Relaxed structures from a DFT study of these cases:
- an O vacancy with added 2 H near the interface of monoclinic HfO2(001) on amorphous SiO2
- an O vacancy near the interface of monoclinic HfO2(001) on amorphous SiO2

They can include metastable forms and reference structures, such as a clean host or a free molecule. Learned potentials proposed many of the starting structures, and made any amorphous part.

A periodic cell (H2Hf50O177Si39, charge +2), relaxed in r2SCAN:
268
Lattice="11.4649 0 0 0.1224 11.5557 0 0 0 26.6217" pbc="T T T"
O 10.51 1.812 0.111
O 0.539 4.061 0.057
O 2.899 8.627 0.092
O 7.938 8.807 0.108
O 3.469 11.312 0.085
O 1.21 6.699 0.2
O 6.151 4.152 0.304
O 2.793 2.292 0.494
O 9.616 5.26 0.52
O 0.591 9.275 0.513
O 7.457 0.225 0.617
O 5.473 6.988 0.741
Hf 5.685 11.375 0.692
Hf 3.566 6.759 0.941
Hf 10.002 8.981 0.981
Hf 0.792 2.202 1.232
Hf 7.756 4.454 1.262
Hf 9.129 0.753 1.409
Hf 4.732 3.167 1.393
Hf 0.139 5.555 1.589
Hf 2.417 10.074 1.556
O 3.614 4.879 1.742
Hf 6.829 7.959 1.688
O 1.206 0.286 1.78
O 8.307 2.647 1.818
O 5.861 9.7 1.89
O 10.639 7.32 2.005
O 5.47 1.409 2.353
O 10.138 10.652 2.408
O 0.915 3.742 2.547
O 7.748 6.13 2.478
O 3.296 8.309 2.564
O 10.822 1.712 2.746
O 8.623 8.632 2.725
O 6.292 3.981 2.831
O 1.667 6.235 2.834
O 3.862 10.929 2.782
O 3.542 2.821 3.226
O 10.325 5.077 3.227
O 8.144 0.517 3.289
O 1.254 9.699 3.272
O 5.888 7.544 3.498
Hf 7.152 2.256 3.693
Hf 2.619 4.585 3.705
Hf 9.498 6.931 3.718
Hf 0.336 11.52 3.661
Hf 4.838 9.312 3.754
Hf 3.975 1.021 4.028
Hf 1.774 7.897 4.134
Hf 8.673 10.263 4.105
Hf 10.863 3.319 4.16
Hf 6.319 5.652 4.183
O 1.941 0.746 4.413
O 8.859 3.002 4.516
O 4.322 5.357 4.482
O 6.659 9.989 4.462
O 11.231 7.505 4.586
O 5.868 1.274 5.036
O 1.311 3.6 5.104
O 8.227 5.891 5.132
O 10.555 10.509 5.062
O 3.65 8.208 5.166
O 11.152 1.43 5.346
O 6.604 3.742 5.391
O 2.066 6.041 5.433
O 8.953 8.348 5.382
O 4.374 10.683 5.358
O 3.598 2.01 5.903
O 1.365 8.943 5.925
O 8.282 11.259 5.938
O 10.501 4.36 5.972
O 5.962 6.548 6.068
Hf 1.597 1.693 6.283
Hf 6.283 10.915 6.3
Hf 8.482 4.022 6.355
Hf 3.933 6.319 6.385
Hf 10.856 8.583 6.352
Hf 9.905 0.376 6.719
Hf 5.326 2.702 6.71
Hf 0.774 5.03 6.796
Hf 7.711 7.306 6.798
Hf 3.11 9.61 6.751
O 8.978 2.201 7.14
O 4.363 4.483 7.141
O 6.71 9.076 7.107
O 2.146 11.405 7.059
O 11.356 6.84 7.292
O 6.216 1.004 7.666
O 1.646 3.314 7.71
O 10.886 10.233 7.673
O 8.583 5.61 7.802
O 4.005 7.917 7.783
O 4.784 10.478 7.948
O 0.102 1.244 7.958
O 7.009 3.587 7.996
O 9.356 8.155 8.036
O 2.452 5.87 8.065
O 8.841 0.049 8.539
O 4.272 2.374 8.54
O 1.989 9.241 8.524
O 11.161 4.672 8.658
O 6.667 6.996 8.703
Hf 7.914 1.829 8.9
Hf 5.675 8.768 8.947
Hf 1.082 11.063 8.883
Hf 3.321 4.149 8.954
Hf 10.258 6.498 9.099
Hf 4.71 0.55 9.287
Hf 0.151 2.836 9.358
Hf 7.1 5.164 9.431
Hf 9.395 9.781 9.377
Hf 2.478 7.508 9.461
O 2.717 0.169 9.689
O 7.393 9.535 9.716
O 9.633 2.4 9.882
O 5.067 4.847 9.868
O 0.538 7.026 10.052
O 6.587 0.807 10.271
O 2.043 3.075 10.284
O 11.286 10.078 10.26
O 4.424 7.667 10.421
O 7.331 3.264 10.53
O 8.966 5.387 10.458
O 5.14 10.182 10.539
O 0.462 0.941 10.553
O 2.775 5.548 10.688
O 9.682 7.947 10.7
O 4.314 1.571 11.092
O 2.154 8.733 11.142
O 8.973 10.931 11.162
O 11.275 3.75 11.284
Hf 2.324 1.113 11.521
O 6.694 6.054 11.489
Hf 9.223 3.594 11.6
Hf 4.703 5.891 11.617
Hf 7.064 10.446 11.605
Hf 6.124 2.188 11.785
Hf 0.156 8.308 11.787
Hf 3.89 9.409 11.931
Hf 10.74 11.541 11.854
Hf 1.602 4.403 11.97
Hf 8.408 6.998 12.252
O 7.495 8.711 12.325
O 3.027 11.066 12.386
O 4.944 3.825 12.534
O 9.621 1.642 12.844
O 11.013 9.87 12.792
O 7.19 0.679 12.909
O 2.516 2.791 12.876
O 7.582 3.089 13.034
O 9.447 4.826 13.135
O 10.435 7.055 13.058
O 4.155 7.717 13.123
O 5.489 10.479 13.13
O 0.692 0.644 13.174
O 3.184 5.475 13.236
O 1.438 7.543 13.292
O 0.598 4.994 13.528
O 4.745 1.543 13.644
Si 3.972 3.007 13.568
Si 8.219 1.736 13.669
Si 2.831 6.969 13.711
Si 10.64 5.625 13.878
O 8.028 6.808 14.228
Si 5.054 0.014 14.281
O 1.725 9.88 14.362
Si 0.874 11.307 14.508
O 3.776 3.505 15.058
O 3.993 10.946 15.161
O 10.886 10.945 15.184
O 8.155 1.792 15.299
O 6.117 0.35 15.441
O 10.557 5.502 15.502
O 2.743 7.388 15.454
O 9.075 8.916 15.454
Si 8.165 7.561 15.613
Si 1.71 8.856 15.603
O 1.595 0.522 15.691
O 0.185 8.502 15.905
Si 10.423 9.607 15.986
O 6.682 7.937 16.151
Si 6.83 1.54 16.251
Si 2.936 11.22 16.335
O 5.946 2.935 16.424
Si 4.521 3.749 16.455
O 4.52 5.409 16.564
O 2.395 9.726 16.804
Si 3.591 6.699 16.873
O 8.762 6.678 16.87
Si 10.123 5.824 17.022
O 4.434 7.967 17.37
O 3.499 0.5 17.526
Si 6.006 8.385 17.517
O 10.214 10.025 17.518
O 3.557 3.191 17.613
O 7.115 0.918 17.726
O 11.255 6.745 17.739
O 6.391 9.918 17.775
O 2.4 6.297 17.852
O 9.992 4.562 18.079
Si 3.134 1.833 18.387
Si 7.022 11.138 18.649
O 1.557 1.799 18.689
Si 1.024 6.45 18.717
O 6.424 7.521 18.839
Si 10.071 10.548 19.022
O 10.825 0.332 19.229
O 8.472 10.761 19.295
Si 10.698 4.311 19.549
O 0.667 5.099 19.532
O 4.041 1.806 19.709
O 1.267 7.68 19.71
Si 0.396 1.446 19.768
O 5.893 11.316 19.799
O 10.973 2.78 19.935
O 10.703 9.423 20.014
Si 6.612 7.101 20.343
O 7.305 5.68 20.503
O 1.831 10.078 20.463
Si 0.685 8.921 20.552
Si 4.836 0.768 20.653
O 9.76 4.877 20.754
H 4.268 7.233 20.988
O 1.149 0.962 21.14
O 5.036 6.644 21.061
H 7.081 8.186 21.201
O 5.94 1.613 21.477
O 3.792 11.55 21.509
Si 8.392 5.043 21.563
Si 2.185 11.23 21.571
O 5.197 4.06 21.853
O 7.751 3.626 22.076
O 0.549 8.466 22.096
Si 6.293 2.926 22.321
Si 4.962 5.526 22.426
O 8.518 6.191 22.72
O 3.532 5.78 23.036
O 1.716 10.614 23.017
O 6.105 5.938 23.444
Si 0.754 9.336 23.446
O 6.09 2.462 23.858
Si 7.488 6.623 23.927
O 10.783 9.8 23.984
O 7.146 8.161 24.223
O 10.127 0.687 24.34
O 11.264 2.956 24.412
O 1.717 4.669 24.367
Si 3.224 5.163 24.548
O 8.282 10.4 24.503
O 3.544 1.439 24.573
O 1.367 8.395 24.601
O 4.215 3.908 24.818
O 10.701 5.461 24.757
Si 9.806 10.757 24.825
Si 4.838 2.419 24.881
Si 0.336 4.333 25.074
Si 11.108 1.587 25.213
O 8.114 5.978 25.269
Si 7.28 9.399 25.305
O 1.144 1.033 25.66
O 3.504 6.235 25.654
O 5.936 10.166 25.709
Si 9.664 6.168 25.774
Si 2.778 1.079 25.968
O 10.119 7.678 26.003
Si 1.401 8.191 26.202
O 5.24 1.828 26.349
O 9.975 10.743 26.439

A periodic cell (H2Hf50O177Si39), relaxed in r2SCAN:
268
Lattice="11.4649 0 0 0.1224 11.5557 0 0 0 26.6217" pbc="T T T"
O 0.567 4.077 0.043
O 10.503 1.841 0.089
O 2.896 8.646 0.08
O 7.954 8.851 0.128
O 3.466 11.314 0.082
O 1.202 6.723 0.2
O 6.117 4.156 0.283
O 2.781 2.285 0.497
O 0.594 9.299 0.498
O 7.459 0.267 0.591
O 9.673 5.26 0.578
O 5.486 7.006 0.747
Hf 5.689 11.405 0.659
Hf 3.573 6.778 0.922
Hf 10.006 9.011 0.975
Hf 0.785 2.231 1.217
Hf 7.732 4.501 1.216
Hf 9.126 0.794 1.389
Hf 4.708 3.183 1.366
Hf 2.415 10.094 1.546
Hf 0.152 5.579 1.587
O 3.602 4.901 1.733
Hf 6.833 7.997 1.686
O 1.198 0.312 1.77
O 8.301 2.698 1.786
O 5.856 9.738 1.878
O 10.648 7.354 2.001
O 5.468 1.443 2.337
O 10.132 10.693 2.39
O 0.92 3.766 2.541
O 7.756 6.164 2.457
O 3.298 8.349 2.555
O 10.816 1.747 2.734
O 8.627 8.669 2.723
O 6.293 4.027 2.808
O 1.678 6.271 2.833
O 3.851 10.964 2.781
O 3.546 2.855 3.223
O 8.14 0.563 3.266
O 10.357 5.126 3.254
O 1.25 9.734 3.264
O 5.896 7.585 3.496
Hf 0.218 0.003 3.65
Hf 7.146 2.303 3.671
Hf 2.625 4.622 3.698
Hf 9.507 6.971 3.712
Hf 4.839 9.355 3.745
Hf 3.976 1.056 4.022
Hf 1.779 7.934 4.127
Hf 8.673 10.309 4.091
Hf 10.865 3.354 4.156
Hf 6.326 5.689 4.168
O 1.94 0.789 4.407
O 6.659 10.037 4.448
O 8.857 3.042 4.496
O 4.327 5.396 4.468
O 11.234 7.567 4.563
O 5.869 1.321 5.02
O 10.553 10.555 5.04
O 1.318 3.64 5.102
O 8.229 5.931 5.114
O 3.654 8.253 5.154
O 11.156 1.471 5.339
O 4.379 10.73 5.346
O 6.603 3.786 5.379
O 2.069 6.081 5.419
O 8.954 8.391 5.372
O 3.6 2.046 5.903
O 1.369 8.978 5.919
O 8.285 11.306 5.919
O 10.503 4.373 5.969
O 5.963 6.59 6.051
Hf 1.597 1.739 6.288
Hf 8.483 4.056 6.346
Hf 10.855 8.624 6.342
Hf 6.285 10.965 6.293
Hf 3.933 6.358 6.376
Hf 9.909 0.42 6.709
Hf 5.322 2.752 6.713
Hf 3.112 9.657 6.742
Hf 0.779 5.064 6.789
Hf 7.706 7.349 6.785
O 2.146 11.452 7.045
O 8.972 2.238 7.128
O 4.364 4.532 7.134
O 6.716 9.126 7.092
O 11.316 6.855 7.228
O 10.886 10.28 7.642
O 6.214 1.051 7.651
O 1.66 3.352 7.72
O 8.581 5.652 7.771
O 4.007 7.959 7.762
O 4.784 10.525 7.933
O 0.104 1.293 7.957
O 7.019 3.628 7.993
O 2.448 5.921 8.04
O 9.354 8.197 8.03
O 8.827 0.085 8.517
O 4.285 2.433 8.548
O 2.013 9.305 8.508
O 11.165 4.711 8.633
O 6.673 7.039 8.682
Hf 7.913 1.876 8.905
Hf 5.669 8.811 8.94
Hf 1.096 11.12 8.886
Hf 3.321 4.21 8.976
Hf 10.234 6.518 9.067
Hf 4.702 0.599 9.29
Hf 0.167 2.894 9.384
Hf 7.107 5.209 9.434
Hf 9.383 9.836 9.354
Hf 2.495 7.558 9.451
O 2.708 0.258 9.685
O 7.392 9.544 9.719
O 5.097 4.897 9.846
O 9.64 2.441 9.871
O 0.529 7.115 9.912
O 6.59 0.844 10.25
O 11.261 10.136 10.203
O 2.034 3.172 10.325
O 8.97 5.389 10.413
O 4.429 7.735 10.386
O 7.335 3.295 10.541
O 5.134 10.231 10.512
O 0.468 1 10.562
O 2.827 5.599 10.63
O 9.691 7.928 10.72
O 4.321 1.603 11.096
O 2.108 8.849 11.107
O 8.965 10.963 11.134
O 11.257 3.861 11.274
O 6.715 6.117 11.5
Hf 2.319 1.221 11.56
Hf 9.217 3.624 11.603
Hf 4.71 5.921 11.614
Hf 7.057 10.463 11.601
Hf 0.112 8.257 11.706
Hf 6.131 2.199 11.8
Hf 10.749 11.543 11.833
Hf 3.85 9.474 11.901
Hf 1.557 4.589 12.047
Hf 8.412 7.023 12.352
O 7.526 8.758 12.36
O 3.013 11.144 12.37
O 5.014 3.859 12.469
O 1.461 6.868 12.546
O 10.991 9.837 12.706
O 9.633 1.657 12.803
O 7.204 0.67 12.881
O 2.557 2.903 12.905
O 4.001 7.72 13.001
O 7.603 3.074 13.063
O 9.365 4.928 13.102
O 5.449 10.523 13.079
O 0.68 0.651 13.169
O 10.478 7.075 13.172
O 3.292 5.394 13.252
Si 4.026 3.151 13.581
Si 2.711 6.881 13.571
O 4.764 1.617 13.664
Si 8.242 1.702 13.656
O 0.483 4.794 13.678
Si 10.589 5.593 13.953
Si 5.012 0.044 14.251
O 8.028 6.896 14.317
O 1.578 9.792 14.252
Si 0.808 11.258 14.47
O 2.271 7.363 15.05
O 4.065 3.699 15.063
O 3.914 10.992 15.084
O 10.762 10.993 15.059
O 8.193 1.655 15.28
O 6.131 0.21 15.393
Si 1.565 8.747 15.509
O 8.901 9.083 15.523
O 10.396 5.419 15.558
O 1.506 0.36 15.727
Si 8.13 7.646 15.721
O 11.472 8.58 15.884
Si 10.306 9.722 15.973
Si 6.893 1.333 16.25
O 6.642 7.87 16.295
Si 2.879 11.048 16.307
O 5.998 2.67 16.512
Si 4.629 3.55 16.562
O 2.395 9.529 16.672
O 8.879 6.858 16.955
O 4.85 5.038 17.139
Si 10.144 5.865 17.093
O 3.437 2.836 17.381
O 10.208 10.235 17.486
O 3.395 0.202 17.597
O 7.236 0.691 17.693
O 11.437 6.657 17.66
O 4.492 7.651 17.679
Si 5.995 8.263 17.709
O 2.476 5.989 17.945
O 6.23 9.852 17.856
Si 4.08 6.125 18.089
O 9.933 4.675 18.226
Si 3.036 1.605 18.331
O 1.464 1.605 18.668
Si 1.125 6.354 18.74
Si 7 11.003 18.696
O 6.652 7.577 19.014
Si 10.029 10.489 19.056
O 10.686 0.291 19.441
O 8.425 10.554 19.355
H 4.446 5.815 19.465
O 3.97 1.726 19.631
Si 10.685 4.329 19.66
O 0.641 5.109 19.655
O 1.357 7.651 19.663
Si 0.333 1.397 19.813
O 10.968 2.767 19.906
O 10.736 9.294 19.901
O 5.933 11.354 19.859
O 1.794 10.097 20.436
O 7.498 5.689 20.515
Si 6.782 7.145 20.548
Si 0.725 8.868 20.492
Si 4.8 0.781 20.642
O 9.852 4.788 20.975
O 1.132 0.969 21.182
H 7.552 8.166 21.262
O 5.382 6.895 21.377
O 5.812 1.72 21.466
O 3.772 11.552 21.511
Si 2.171 11.22 21.56
Si 8.415 5.002 21.653
O 5.219 4.22 21.863
O 7.737 3.581 22.11
O 0.544 8.453 22.053
Si 6.218 3.021 22.31
Si 5.04 5.726 22.446
O 8.463 6.081 22.892
O 3.566 5.839 23.049
O 1.718 10.589 23.007
Si 0.751 9.313 23.405
O 6.039 5.806 23.732
O 6.017 2.513 23.845
O 10.786 9.799 23.956
Si 7.42 6.531 24.073
O 10.129 0.695 24.323
O 1.688 4.781 24.338
O 7.15 8.102 24.305
O 11.312 2.961 24.4
Si 3.226 5.211 24.513
O 8.289 10.38 24.486
O 3.514 1.424 24.564
O 1.346 8.384 24.587
O 10.654 5.439 24.78
Si 9.812 10.756 24.798
Si 4.784 2.44 24.867
O 4.097 3.892 24.898
Si 0.347 4.356 25.059
Si 11.112 1.595 25.195
Si 7.29 9.389 25.303
O 8.082 5.955 25.454
O 1.13 1.02 25.666
O 3.499 6.253 25.664
O 5.951 10.174 25.704
Si 9.668 6.165 25.826
Si 2.764 1.076 25.963
O 10.114 7.682 26.014
Si 1.399 8.207 26.186
O 5.21 1.829 26.331
O 9.98 10.761 26.416

A periodic cell (H2Hf50O177Si39, charge +2), relaxed in r2SCAN:
268
Lattice="11.4649 0 0 0.1224 11.5557 0 0 0 26.6217" pbc="T T T"
O 10.486 1.783 0.116
O 0.504 4.038 0.063
O 2.879 8.602 0.094
O 7.922 8.78 0.097
O 3.443 11.286 0.089
O 1.169 6.688 0.204
O 6.168 4.131 0.312
O 2.778 2.265 0.51
O 9.608 5.275 0.496
O 0.584 9.267 0.52
O 7.447 0.196 0.636
O 5.457 6.969 0.743
Hf 5.669 11.359 0.702
Hf 3.549 6.742 0.952
Hf 9.991 8.972 0.977
Hf 0.777 2.189 1.229
Hf 7.77 4.44 1.264
Hf 9.119 0.736 1.411
Hf 4.735 3.157 1.397
Hf 0.126 5.542 1.585
Hf 2.405 10.057 1.552
Hf 6.82 7.939 1.679
O 1.191 0.271 1.781
O 8.307 2.632 1.825
O 3.614 4.861 1.755
O 5.854 9.678 1.893
O 10.627 7.309 2.006
O 5.473 1.403 2.371
O 10.132 10.641 2.408
O 0.911 3.731 2.55
O 7.745 6.119 2.478
O 3.288 8.305 2.57
O 8.611 8.623 2.724
O 10.816 1.703 2.751
O 6.293 3.972 2.836
O 1.666 6.226 2.827
O 3.863 10.923 2.774
O 3.542 2.809 3.235
O 10.31 5.062 3.221
O 8.144 0.508 3.3
O 1.248 9.689 3.277
O 5.882 7.529 3.499
Hf 7.148 2.244 3.695
Hf 2.618 4.573 3.7
Hf 9.492 6.922 3.712
Hf 4.836 9.301 3.748
Hf 0.334 11.51 3.658
Hf 3.975 1.008 4.028
Hf 1.771 7.886 4.13
Hf 8.669 10.25 4.102
Hf 10.861 3.308 4.157
Hf 6.317 5.642 4.179
O 1.94 0.735 4.417
O 8.858 2.995 4.517
O 4.32 5.345 4.485
O 6.655 9.981 4.462
O 11.227 7.494 4.585
O 5.866 1.262 5.044
O 1.31 3.588 5.109
O 8.223 5.88 5.131
O 10.552 10.497 5.063
O 3.647 8.196 5.166
O 11.15 1.42 5.346
O 6.602 3.729 5.395
O 2.062 6.031 5.429
O 8.951 8.338 5.381
O 4.37 10.672 5.353
O 3.599 1.998 5.913
O 1.365 8.934 5.926
O 8.282 11.246 5.941
O 10.501 4.352 5.972
O 5.961 6.54 6.069
Hf 1.597 1.687 6.28
Hf 8.483 4.013 6.349
Hf 10.856 8.575 6.347
Hf 6.282 10.912 6.293
Hf 3.932 6.312 6.377
Hf 9.906 0.365 6.713
Hf 5.327 2.694 6.712
Hf 3.11 9.603 6.743
Hf 0.775 5.021 6.792
Hf 7.712 7.296 6.791
O 8.978 2.191 7.135
O 4.365 4.476 7.144
O 6.712 9.069 7.104
O 2.15 11.4 7.064
O 11.355 6.83 7.288
O 6.219 1 7.667
O 1.655 3.308 7.721
O 10.89 10.227 7.673
O 8.586 5.604 7.796
O 4.006 7.913 7.778
O 4.786 10.478 7.94
O 0.105 1.24 7.957
O 7.017 3.583 8.001
O 9.359 8.148 8.037
O 2.453 5.867 8.055
O 8.842 0.041 8.536
O 1.992 9.238 8.521
O 4.284 2.374 8.559
O 11.168 4.665 8.66
O 6.671 6.989 8.701
Hf 7.92 1.822 8.895
Hf 3.325 4.148 8.95
Hf 5.678 8.761 8.931
Hf 1.091 11.062 8.88
Hf 10.259 6.488 9.095
Hf 4.716 0.543 9.287
Hf 0.161 2.829 9.359
Hf 7.119 5.159 9.423
Hf 2.473 7.502 9.448
Hf 9.397 9.777 9.367
O 2.725 0.163 9.703
O 7.399 9.517 9.718
O 9.642 2.398 9.874
O 5.082 4.853 9.863
O 0.532 7.03 10.044
O 6.593 0.807 10.263
O 2.061 3.059 10.302
O 11.287 10.068 10.257
O 8.975 5.371 10.442
O 4.422 7.664 10.408
O 0.474 0.932 10.546
O 7.343 3.262 10.538
O 5.149 10.184 10.514
O 2.776 5.537 10.668
O 9.669 7.939 10.715
O 4.33 1.542 11.128
O 2.147 8.729 11.128
O 8.977 10.931 11.149
O 11.29 3.736 11.289
Hf 2.329 1.128 11.533
O 6.71 6.066 11.512
Hf 9.234 3.59 11.593
Hf 4.721 5.898 11.59
Hf 7.07 10.438 11.591
Hf 6.141 2.184 11.781
Hf 0.135 8.328 11.766
Hf 10.743 11.543 11.842
Hf 3.879 9.437 11.891
Hf 1.629 4.394 11.97
Hf 8.416 7.013 12.294
O 7.5 8.72 12.359
O 2.993 11.066 12.397
O 4.963 3.826 12.511
O 9.628 1.64 12.809
O 10.995 9.885 12.793
O 7.196 0.659 12.884
O 2.561 2.808 12.931
O 7.593 3.067 13.059
O 9.427 4.856 13.11
O 10.443 7.069 13.067
O 4.159 7.78 13.111
O 5.461 10.48 13.091
O 0.685 0.727 13.172
O 3.181 5.537 13.2
O 1.406 7.596 13.283
O 0.603 5.019 13.493
Si 8.236 1.698 13.648
Si 4.032 3.028 13.592
Si 2.818 7.037 13.643
O 4.786 1.552 13.726
Si 10.638 5.623 13.859
O 8.127 6.879 14.318
Si 5.189 11.534 14.279
O 1.638 9.979 14.36
Si 0.853 11.428 14.526
O 3.977 3.668 15.049
O 3.985 10.95 15.166
O 10.848 11.098 15.178
O 8.214 1.658 15.275
O 6.206 0.14 15.407
O 2.682 7.58 15.35
O 10.555 5.403 15.472
O 8.975 9.132 15.461
Si 1.58 8.931 15.565
O 1.617 0.569 15.726
Si 8.31 7.649 15.689
H 3.483 7.727 15.901
O 11.52 8.607 15.894
Si 10.349 9.777 15.989
Si 6.928 1.308 16.235
Si 2.922 11.186 16.342
O 5.982 2.631 16.445
O 6.841 7.799 16.38
Si 4.633 3.508 16.502
O 2.357 9.697 16.778
O 9.164 6.936 16.91
O 4.935 5.051 16.986
Si 10.374 5.863 17.003
O 3.487 2.963 17.482
O 0.319 6.514 17.518
O 10.185 10.196 17.522
O 3.475 0.336 17.614
O 4.613 7.654 17.571
O 7.258 0.744 17.712
Si 6.148 8.316 17.705
O 6.338 9.883 17.843
Si 4.247 6.123 17.938
O 10.078 4.71 18.149
O 2.738 5.926 18.322
Si 3.079 1.698 18.402
O 1.505 1.688 18.709
Si 7.039 11.067 18.727
Si 1.232 6.345 18.83
O 6.634 7.664 19.134
Si 10.052 10.529 19.084
H 5.036 5.746 19.245
O 10.735 0.332 19.402
O 8.452 10.633 19.404
Si 10.706 4.357 19.634
O 1.365 7.714 19.635
O 4.005 1.796 19.706
O 0.654 5.157 19.743
Si 0.36 1.437 19.838
O 5.901 11.36 19.829
O 10.982 2.807 19.932
O 10.745 9.339 19.942
Si 6.21 6.48 20.093
O 7.312 5.368 20.251
Si 0.737 8.908 20.519
O 1.809 10.129 20.451
Si 4.811 0.784 20.68
O 9.747 4.858 20.841
O 1.14 0.993 21.205
O 5.288 6.741 21.363
O 3.653 0.008 21.533
O 5.876 1.666 21.499
Si 8.309 4.974 21.52
Si 2.171 11.239 21.597
O 5.218 4.144 21.925
O 7.742 3.574 22.128
O 0.581 8.444 22.059
Si 6.248 2.954 22.372
Si 4.971 5.621 22.547
O 8.225 6.225 22.562
O 1.702 10.595 23.026
O 3.494 5.751 23.091
Si 0.747 9.303 23.426
O 5.992 5.833 23.763
O 6.062 2.448 23.896
Si 7.385 6.61 23.934
O 10.761 9.761 23.941
O 7.081 8.158 24.218
O 10.123 0.648 24.33
O 11.189 2.944 24.425
O 1.71 4.57 24.381
O 8.268 10.374 24.499
O 3.535 1.403 24.59
Si 3.198 5.117 24.578
O 1.343 8.375 24.6
O 10.733 5.478 24.742
Si 9.798 10.716 24.806
Si 4.816 2.392 24.914
O 4.176 3.866 24.919
Si 0.314 4.304 25.074
Si 11.077 1.564 25.213
O 8.17 5.992 25.195
Si 7.255 9.383 25.298
O 1.122 1.036 25.662
O 3.438 6.192 25.694
Si 9.685 6.186 25.747
O 5.923 10.165 25.72
Si 2.755 1.058 25.978
O 10.137 7.694 25.993
Si 1.378 8.174 26.201
O 5.229 1.797 26.378
O 9.967 10.713 26.423
